Simulation summary

According to r2SCAN meta-GGA, monoclinic GeSi$_{2}$O$_{6}$ [C2] has a density of 3.21 g/cm³, an energy above competing phases of 29 meV/atom and a cohesive energy of 5.95 eV/atom. According to r2SCAN meta-GGA, orthorhombic SrCa$_{2}$Pt [Pnma] has a density of 4.65 g/cm³, an energy above competing phases of 47 meV/atom, a cohesive energy of 3.50 eV/atom and a states at Fermi level of 0.49 per eV per atom. According to r2SCAN+rVV10, Hf2Bi [C2/m] has a density of 13.37 g/cm³, an energy above competing phases of 41 meV/atom, a cohesive energy of 5.51 eV/atom and a states at Fermi level of 0.38 per eV per atom. According to r2SCAN meta-GGA, TaO(PO4) [Cmcm] has a density of 4.67 g/cm³, an energy above competing phases of -175 meV/atom and a cohesive energy of 6.46 eV/atom. According to r2SCAN meta-GGA, LuBe2B2C [I4/mmm] has a density of 6.30 g/cm³, a cohesive energy of 5.59 eV/atom and a states at Fermi level of 0.306 per eV per atom. At the DFT (PBE) level, orthorhombic ThTc [Cmcm] shows a density of 11.81 g/cm³, a cohesive energy of 6.63 eV/atom and a states at Fermi level of 1.72 per eV per atom. At the DFT (PBE) level, Nb4VSn2Si [I4/mcm] shows a density of 8.08 g/cm³, an energy above competing phases of -1 meV/atom, a cohesive energy of 5.86 eV/atom and a states at Fermi level of 0.63 per eV per atom. At the r2SCAN+rVV10 level, CsZn2AlS4 [Ima2] (no spin) shows a density of 3.13 g/cm³ and a cohesive energy of 3.71 eV/atom. At the r2SCAN meta-GGA level, monoclinic Mg(HSeO$_{3}$)$_{2}$ [P2$_{1}$/c] shows a density of 3.51 g/cm³, an energy above competing phases of -2 meV/atom and a cohesive energy of 3.91 eV/atom. According to r2SCAN meta-GGA, tetragonal ErNiBC [P4/nmm] has a density of 8.82 g/cm³, an energy above competing phases of -58 meV/atom and a states at Fermi level of 0.17 per eV per atom. According to rev-vdW-DF2, monoclinic PbGe$_{3}$Se$_{4}$ [Pm] has a density of 6.18 g/cm³ and an energy above competing phases of 31 meV/atom. According to r2SCAN meta-GGA, trigonal Pb$_{4}$Ta$_{2}$O$_{9}$ [P3] has a density of 9.49 g/cm³ and a cohesive energy of 5.57 eV/atom. At the r2SCAN meta-GGA level, rhombohedral BaHgO$_{2}$ [R$\bar{3}$m] shows a density of 6.44 g/cm³, an energy above competing phases of -173 meV/atom and a cohesive energy of 3.81 eV/atom. According to rev-vdW-DF2, ilmenite-type KSbO$_{3}$ has a density of 4.44 g/cm³ and an energy above competing phases of -84 meV/atom. According to r2SCAN meta-GGA, cubic MgPdAs [F$\bar{4}$3m] has a density of 6.21 g/cm³, a cohesive energy of 3.49 eV/atom and a states at Fermi level of 0.46 per eV per atom. At the r2SCAN meta-GGA level, Nb2Mo3Si2N8 [P-6m2] (no spin) shows a density of 6.54 g/cm³, a cohesive energy of 6.08 eV/atom and a states at Fermi level of 0.153 per eV per atom. According to r2SCAN meta-GGA, tetragonal AlPa$_{2}$GeTe$_{2}$ [P$\bar{4}$m2] has a density of 8.79 g/cm³, an energy above competing phases of 109 meV/atom, a cohesive energy of 4.79 eV/atom and a states at Fermi level of 0.27 per eV per atom. According to r2SCAN meta-GGA, orthorhombic ZrBi [Cmcm] has a density of 9.83 g/cm³, an energy above competing phases of -50 meV/atom, a cohesive energy of 4.46 eV/atom and a states at Fermi level of 0.62 per eV per atom. At the r2SCAN meta-GGA level, cubic YPt [Pm$\bar{3}$m] shows a density of 11.17 g/cm³, an energy above competing phases of 77 meV/atom, a cohesive energy of 6.18 eV/atom and a states at Fermi level of 0.50 per eV per atom. According to r2SCAN meta-GGA, hexagonal Pt$_{5}$Ga [P$\bar{6}$2m] has a density of 19.09 g/cm³, a cohesive energy of 5.42 eV/atom and a states at Fermi level of 0.872 per eV per atom. According to r2SCAN+rVV10, olivine-type Mg$_{2}$SnSe$_{4}$ has a density of 4.59 g/cm³, an energy above competing phases of 11 meV/atom and a cohesive energy of 3.58 eV/atom. According to DFT (PBE), CrBe [Pm-3m] (no spin) has a density of 5.15 g/cm³, a cohesive energy of 3.68 eV/atom and a states at Fermi level of 1.33 per eV per atom. At the r2SCAN meta-GGA level, monoclinic BeGa$_{2}$I$_{4}$ [P2$_{1}$] shows a density of 4.34 g/cm³, an energy above competing phases of 68 meV/atom and a cohesive energy of 2.52 eV/atom. According to r2SCAN meta-GGA, orthorhombic Nb$_{2}$VSiN [Cmcm] has a density of 6.97 g/cm³, an energy above competing phases of 87 meV/atom, a cohesive energy of 6.28 eV/atom and a states at Fermi level of 0.58 per eV per atom. According to r2SCAN meta-GGA, rhombohedral La$_{2}$PtGe [R$\bar{3}$m] has a density of 7.85 g/cm³, an energy above competing phases of 137 meV/atom, a cohesive energy of 5.35 eV/atom and a states at Fermi level of 0.19 per eV per atom. According to DFT-LDA, hexagonal Cu$_{2}$Ta$_{3}$PS$_{4}$ [P$\bar{6}$m2] has a density of 8.95 g/cm³ and a states at Fermi level of 0.09 per eV per atom. At the r2SCAN meta-GGA level, HfZrO2 [Cm] shows a density of 9.87 g/cm³, an energy above competing phases of 29 meV/atom, a cohesive energy of 7.29 eV/atom and a states at Fermi level of 0.02 per eV per atom. According to r2SCAN meta-GGA, Bi2ScO4Cl [P4/mmm] has a density of 7.40 g/cm³, an energy above competing phases of 20 meV/atom and a cohesive energy of 4.77 eV/atom. At the r2SCAN meta-GGA level, rhombohedral NaIrSe$_{2}$ [R$\bar{3}$m] shows a density of 7.56 g/cm³, an energy above competing phases of 28 meV/atom and a cohesive energy of 4.03 eV/atom. According to r2SCAN+rVV10, PbCu2O2 [C2/c] has a density of 8.31 g/cm³, an energy above competing phases of 15 meV/atom and a cohesive energy of 4.22 eV/atom. At the r2SCAN meta-GGA level, monoclinic Ra$_{3}$CoScO$_{6}$ [Pc] shows a density of 7.49 g/cm³, an energy above competing phases of -2 meV/atom and a cohesive energy of 5.40 eV/atom. At the r2SCAN+rVV10 level, monoclinic Ba$_{2}$IrPtGa$_{2}$ [P2$_{1}$] shows a density of 8.46 g/cm³, an energy above competing phases of 17 meV/atom, a cohesive energy of 4.74 eV/atom and a states at Fermi level of 0.52 per eV per atom.